r²SCAN+rVV10 on rev-vdW-DF2 geometries gives an ordered monolayer of the sulfonic acid C4H10O3S (R-SO3H → RSO3* + H*, R = butyl, H* on a surface anion) on bare anatase TiO₂(101) slab (remark: this kind of calculation missed its lab check) an energetically most favorable coverage on a per-molecule basis (out of 2.58, 3.45 and 5.17) of 2.58 molecules/nm².
optB88-vdW on rev-vdW-DF2 geometries predicts that an ordered monolayer of the phosphonic acid C18H39O3P (R-PO(OH)2 → RPO3H* + ½ H2, R = octadecyl) on bare Ag(111) (remark: this kind of calculation missed its lab check) has an energetically most favorable coverage on a per-molecule basis (out of 3.47, 3.97 and 4.63) of 3.97 molecules/nm².